Relaxed structures from a DFT study of TaBr adsorbed on Al-terminated Al3Ta(110) precovered with 2.9 I per nm²

They can include metastable forms and reference structures, such as a clean host or a free molecule. Learned potentials proposed many of the starting structures, and made any amorphous part.

A slab (Al66BrI4Ta19), relaxed in rev-vdW-DF2 with the first 48 atoms held:
90
Lattice="10.8783 0 0 -2.7196 12.8247 0 0 0 25" pbc="T T F"
Al 1.36 2.138 6
Al 4.079 2.138 6
Al 6.799 2.138 6
Al 9.518 2.138 6
Al -1.36 6.412 6
Al 1.36 6.412 6
Al 4.079 6.412 6
Al 6.799 6.412 6
Al -1.36 10.687 6
Al 1.36 10.687 6
Al 4.079 10.687 6
Al 6.799 10.687 6
Al 0 0 7.36
Ta 2.72 0 7.36
Al 5.439 0 7.36
Ta 8.159 0 7.36
Ta 0 4.275 7.36
Al 2.72 4.275 7.36
Ta 5.439 4.275 7.36
Al 8.159 4.275 7.36
Al 0 8.55 7.36
Ta 2.72 8.55 7.36
Al 5.439 8.55 7.36
Ta 8.159 8.55 7.36
Al 1.36 2.138 8.72
Al 4.079 2.138 8.72
Al 6.799 2.138 8.72
Al 9.518 2.138 8.72
Al -1.36 6.412 8.72
Al 1.36 6.412 8.72
Al 4.079 6.412 8.72
Al 6.799 6.412 8.72
Al -1.36 10.687 8.72
Al 1.36 10.687 8.72
Al 4.079 10.687 8.72
Al 6.799 10.687 8.72
Ta 0 0 10.079
Al 2.72 0 10.079
Ta 5.439 0 10.079
Al 8.159 0 10.079
Al 0 4.275 10.079
Ta 2.72 4.275 10.079
Al 5.439 4.275 10.079
Ta 8.159 4.275 10.079
Ta 0 8.55 10.079
Al 2.72 8.55 10.079
Ta 5.439 8.55 10.079
Al 8.159 8.55 10.079
Al 1.359 2.13 11.443
Al 4.084 2.132 11.42
Al 6.792 2.134 11.42
Al 9.519 2.127 11.43
Al -1.359 6.419 11.432
Al 1.361 6.423 11.426
Al 4.08 6.41 11.412
Al 6.797 6.408 11.412
Al -1.36 10.681 11.425
Al 1.36 10.681 11.425
Al 4.081 10.681 11.425
Al 6.797 10.682 11.423
Ta 8.162 0.004 12.749
Ta -0.003 4.285 12.715
Ta 2.715 0 12.752
Ta 5.436 4.264 12.76
Ta 2.718 8.544 12.778
Ta 8.159 8.544 12.774
Al 5.439 0.004 12.991
Al 2.724 4.273 12.986
Al 8.147 4.264 12.988
Al 0 8.579 12.963
Al 5.439 8.581 12.98
Al 8.159 12.81 13.017
Al 4.061 2.121 14.145
Al 6.809 2.118 14.147
Al 9.513 2.077 14.131
Al 4.104 6.414 14.06
Al 6.778 6.414 14.058
Al -1.369 6.463 14.143
Al 1.374 6.47 14.137
Al -1.37 10.679 14.148
Al 6.801 10.679 14.146
Al 1.358 2.094 14.167
Al 1.372 10.691 14.152
Al 4.074 10.69 14.15
Ta -0.012 4.302 15.386
I 5.441 1.79 16.544
I -0.01 10.457 16.566
I 5.449 10.48 16.571
Br 8.88 4.278 16.887
I 2.172 4.737 16.953

A slab (Al66BrI4Ta19), relaxed in rev-vdW-DF2 with the first 48 atoms held:
90
Lattice="10.8783 0 0 -2.7196 12.8247 0 0 0 25" pbc="T T F"
Al 1.36 2.138 6
Al 4.079 2.138 6
Al 6.799 2.138 6
Al 9.518 2.138 6
Al -1.36 6.412 6
Al 1.36 6.412 6
Al 4.079 6.412 6
Al 6.799 6.412 6
Al -1.36 10.687 6
Al 1.36 10.687 6
Al 4.079 10.687 6
Al 6.799 10.687 6
Al 0 0 7.36
Ta 2.72 0 7.36
Al 5.439 0 7.36
Ta 8.159 0 7.36
Ta 0 4.275 7.36
Al 2.72 4.275 7.36
Ta 5.439 4.275 7.36
Al 8.159 4.275 7.36
Al 0 8.55 7.36
Ta 2.72 8.55 7.36
Al 5.439 8.55 7.36
Ta 8.159 8.55 7.36
Al 1.36 2.138 8.72
Al 4.079 2.138 8.72
Al 6.799 2.138 8.72
Al 9.518 2.138 8.72
Al -1.36 6.412 8.72
Al 1.36 6.412 8.72
Al 4.079 6.412 8.72
Al 6.799 6.412 8.72
Al -1.36 10.687 8.72
Al 1.36 10.687 8.72
Al 4.079 10.687 8.72
Al 6.799 10.687 8.72
Ta 0 0 10.079
Al 2.72 0 10.079
Ta 5.439 0 10.079
Al 8.159 0 10.079
Al 0 4.275 10.079
Ta 2.72 4.275 10.079
Al 5.439 4.275 10.079
Ta 8.159 4.275 10.079
Ta 0 8.55 10.079
Al 2.72 8.55 10.079
Ta 5.439 8.55 10.079
Al 8.159 8.55 10.079
Al 1.364 2.14 11.424
Al 4.086 2.132 11.442
Al 6.793 2.135 11.432
Al 9.517 2.136 11.411
Al -1.36 6.418 11.424
Al 1.356 6.411 11.42
Al 4.073 6.428 11.427
Al 6.799 6.42 11.41
Al -1.37 10.691 11.425
Al 1.349 10.691 11.417
Al 4.081 10.688 11.416
Al 6.798 10.696 11.43
Ta -0.003 4.28 12.748
Ta 8.144 8.555 12.744
Ta 2.712 0.011 12.78
Ta 8.14 0.017 12.786
Ta 5.432 4.304 12.767
Ta 2.703 8.541 12.775
Al 2.717 12.791 12.943
Al 2.699 4.275 13.023
Al 8.174 4.262 12.954
Al -0.025 8.534 12.985
Al 5.438 8.549 13.002
Al 8.144 12.796 12.99
Al 1.315 2.134 14.117
Al 6.773 2.106 14.15
Al 9.521 2.148 14.063
Al 1.327 6.42 14.139
Al 6.815 6.418 14.064
Al 9.483 6.419 14.146
Al 1.35 10.687 14.064
Al 4.062 10.686 14.065
Al 4.062 1.965 14.199
Al 4.033 6.53 14.197
Al -1.359 10.678 14.151
Al 6.77 10.687 14.156
Ta 5.152 4.118 15.401
I -0.012 6.672 16.562
I 8.147 10.92 16.574
I 2.795 3.319 16.74
Br 4.666 6.527 16.664
I 7.392 3.56 16.883

A slab (Al66BrI4Ta19), relaxed in rev-vdW-DF2 with the first 48 atoms held:
90
Lattice="10.8783 0 0 -2.7196 12.8247 0 0 0 25" pbc="T T F"
Al 1.36 2.138 6
Al 4.079 2.138 6
Al 6.799 2.138 6
Al 9.518 2.138 6
Al -1.36 6.412 6
Al 1.36 6.412 6
Al 4.079 6.412 6
Al 6.799 6.412 6
Al -1.36 10.687 6
Al 1.36 10.687 6
Al 4.079 10.687 6
Al 6.799 10.687 6
Al 0 0 7.36
Ta 2.72 0 7.36
Al 5.439 0 7.36
Ta 8.159 0 7.36
Ta 0 4.275 7.36
Al 2.72 4.275 7.36
Ta 5.439 4.275 7.36
Al 8.159 4.275 7.36
Al 0 8.55 7.36
Ta 2.72 8.55 7.36
Al 5.439 8.55 7.36
Ta 8.159 8.55 7.36
Al 1.36 2.138 8.72
Al 4.079 2.138 8.72
Al 6.799 2.138 8.72
Al 9.518 2.138 8.72
Al -1.36 6.412 8.72
Al 1.36 6.412 8.72
Al 4.079 6.412 8.72
Al 6.799 6.412 8.72
Al -1.36 10.687 8.72
Al 1.36 10.687 8.72
Al 4.079 10.687 8.72
Al 6.799 10.687 8.72
Ta 0 0 10.079
Al 2.72 0 10.079
Ta 5.439 0 10.079
Al 8.159 0 10.079
Al 0 4.275 10.079
Ta 2.72 4.275 10.079
Al 5.439 4.275 10.079
Ta 8.159 4.275 10.079
Ta 0 8.55 10.079
Al 2.72 8.55 10.079
Ta 5.439 8.55 10.079
Al 8.159 8.55 10.079
Al 1.364 2.134 11.418
Al 4.086 2.134 11.425
Al 6.798 2.135 11.425
Al 9.517 2.134 11.419
Al 1.359 6.408 11.412
Al 4.077 6.405 11.411
Al 6.796 6.404 11.422
Al -1.362 10.691 11.405
Al 1.356 10.682 11.408
Al 4.082 10.688 11.407
Al 6.8 10.691 11.441
Al 9.514 6.414 11.461
Ta 5.444 4.281 12.734
Ta 0.007 4.278 12.767
Ta 2.714 8.539 12.754
Ta 8.154 8.568 12.789
Ta 0.001 12.813 12.778
Ta 5.439 12.816 12.77
Al 5.441 0.041 12.984
Al 10.873 0.005 12.992
Al 2.727 4.272 12.972
Al 8.162 4.271 13.006
Al 0.009 8.53 12.987
Al 5.421 8.536 13.005
Al 4.059 10.695 14.039
Al 1.363 2.133 14.062
Al 9.535 2.131 14.062
Al 6.796 6.34 14.149
Al 1.36 6.391 14.144
Al 4.084 6.377 14.11
Al 1.396 10.681 14.071
Al -1.328 10.773 14.073
Al 6.821 2.139 14.15
Al 4.075 2.159 14.153
Al -1.327 6.32 14.215
Al 6.785 10.73 14.205
Ta 8.397 8.513 15.43
I 2.689 6.102 16.545
I 5.454 1.904 16.577
Br 6.717 6.922 16.674
I -0.192 9.334 16.738
I 6.831 10.562 16.931

A slab (Al66BrI4Ta19), relaxed in rev-vdW-DF2 with the first 48 atoms held:
90
Lattice="10.8783 0 0 -2.7196 12.8247 0 0 0 25" pbc="T T F"
Al 1.36 2.138 6
Al 4.079 2.138 6
Al 6.799 2.138 6
Al 9.518 2.138 6
Al -1.36 6.412 6
Al 1.36 6.412 6
Al 4.079 6.412 6
Al 6.799 6.412 6
Al -1.36 10.687 6
Al 1.36 10.687 6
Al 4.079 10.687 6
Al 6.799 10.687 6
Al 0 0 7.36
Ta 2.72 0 7.36
Al 5.439 0 7.36
Ta 8.159 0 7.36
Ta 0 4.275 7.36
Al 2.72 4.275 7.36
Ta 5.439 4.275 7.36
Al 8.159 4.275 7.36
Al 0 8.55 7.36
Ta 2.72 8.55 7.36
Al 5.439 8.55 7.36
Ta 8.159 8.55 7.36
Al 1.36 2.138 8.72
Al 4.079 2.138 8.72
Al 6.799 2.138 8.72
Al 9.518 2.138 8.72
Al -1.36 6.412 8.72
Al 1.36 6.412 8.72
Al 4.079 6.412 8.72
Al 6.799 6.412 8.72
Al -1.36 10.687 8.72
Al 1.36 10.687 8.72
Al 4.079 10.687 8.72
Al 6.799 10.687 8.72
Ta 0 0 10.079
Al 2.72 0 10.079
Ta 5.439 0 10.079
Al 8.159 0 10.079
Al 0 4.275 10.079
Ta 2.72 4.275 10.079
Al 5.439 4.275 10.079
Ta 8.159 4.275 10.079
Ta 0 8.55 10.079
Al 2.72 8.55 10.079
Ta 5.439 8.55 10.079
Al 8.159 8.55 10.079
Al 1.359 2.127 11.435
Al 4.081 2.132 11.418
Al 6.797 2.139 11.416
Al 9.517 2.13 11.431
Al -1.361 6.424 11.436
Al 1.364 6.424 11.434
Al 4.081 6.412 11.418
Al 6.797 6.41 11.415
Al -1.358 10.684 11.425
Al 1.356 10.685 11.425
Al 4.075 10.686 11.42
Al 6.801 10.684 11.416
Ta -0.003 4.28 12.714
Ta 5.438 4.274 12.733
Ta 2.711 0 12.752
Ta 8.16 0.013 12.788
Ta 2.716 8.544 12.78
Ta 8.156 8.542 12.769
Al 5.431 0.015 12.981
Al 2.731 4.279 13.004
Al 8.143 4.283 13.011
Al 5.435 8.527 12.967
Al 0 8.58 12.959
Al -2.715 12.816 13.004
Al 1.361 2.109 14.141
Al 4.056 2.134 14.137
Al 6.79 2.141 14.141
Al 9.518 2.083 14.134
Al 4.069 6.412 14.139
Al 6.798 6.42 14.137
Al 1.355 6.453 14.147
Al -1.387 10.685 14.145
Al 4.086 10.677 14.064
Al 6.782 10.669 14.059
Al -1.367 6.489 14.155
Al 1.378 10.702 14.151
Ta -0.112 4.297 15.396
I 5.449 1.798 16.537
I 5.473 6.714 16.542
I -0.013 10.431 16.555
Br 8.795 4.217 16.912
I 2.028 4.298 17.043

A slab (Al66I4Ta18), relaxed in rev-vdW-DF2 with the first 48 atoms held:
88
Lattice="10.8783 0 0 -2.7196 12.8247 0 0 0 25" pbc="T T F"
Al 1.36 2.138 6
Al 4.079 2.138 6
Al 6.799 2.138 6
Al 9.518 2.138 6
Al -1.36 6.412 6
Al 1.36 6.412 6
Al 4.079 6.412 6
Al 6.799 6.412 6
Al -1.36 10.687 6
Al 1.36 10.687 6
Al 4.079 10.687 6
Al 6.799 10.687 6
Al 0 0 7.36
Ta 2.72 0 7.36
Al 5.439 0 7.36
Ta 8.159 0 7.36
Ta 0 4.275 7.36
Al 2.72 4.275 7.36
Ta 5.439 4.275 7.36
Al 8.159 4.275 7.36
Al 0 8.55 7.36
Ta 2.72 8.55 7.36
Al 5.439 8.55 7.36
Ta 8.159 8.55 7.36
Al 1.36 2.138 8.72
Al 4.079 2.138 8.72
Al 6.799 2.138 8.72
Al 9.518 2.138 8.72
Al -1.36 6.412 8.72
Al 1.36 6.412 8.72
Al 4.079 6.412 8.72
Al 6.799 6.412 8.72
Al -1.36 10.687 8.72
Al 1.36 10.687 8.72
Al 4.079 10.687 8.72
Al 6.799 10.687 8.72
Ta 0 0 10.079
Al 2.72 0 10.079
Ta 5.439 0 10.079
Al 8.159 0 10.079
Al 0 4.275 10.079
Ta 2.72 4.275 10.079
Al 5.439 4.275 10.079
Ta 8.159 4.275 10.079
Ta 0 8.55 10.079
Al 2.72 8.55 10.079
Ta 5.439 8.55 10.079
Al 8.159 8.55 10.079
Al 1.361 2.141 11.426
Al 4.08 2.141 11.421
Al 6.799 2.144 11.422
Al 9.516 2.147 11.422
Al -1.354 6.417 11.428
Al 1.357 6.414 11.423
Al 4.077 6.413 11.415
Al 6.801 6.419 11.418
Al -1.365 10.691 11.427
Al 1.359 10.688 11.419
Al 4.082 10.691 11.417
Al 6.802 10.693 11.427
Ta 8.152 0.007 12.741
Ta 0.004 4.27 12.732
Ta 5.439 4.266 12.762
Ta 2.724 8.532 12.783
Ta 8.157 8.552 12.753
Ta 0.007 12.817 12.751
Al 5.441 0.016 13.031
Al 2.716 4.245 12.976
Al 8.165 4.253 12.979
Al -0.004 8.517 12.992
Al 5.447 8.553 13.02
Al 8.158 12.812 12.997
Al 4.1 6.399 14.05
Al 4.079 10.705 14.048
Al 1.342 2.142 14.145
Al 4.09 2.144 14.139
Al 6.8 2.145 14.146
Al 9.539 2.144 14.139
Al 1.373 6.38 14.144
Al 6.804 6.413 14.053
Al 9.493 6.39 14.15
Al -1.338 10.677 14.147
Al 1.365 10.694 14.054
Al 6.77 10.695 14.143
I 8.145 10.995 16.547
I 2.738 2.378 16.557
I 8.152 2.383 16.562
I 0.009 6.626 16.558
